With DFT (PBE), we obtain for a sheet of CaPb3I8 (+0.75% biaxial strain in its plane) a conduction band minimum below the vacuum level of 3.8 eV.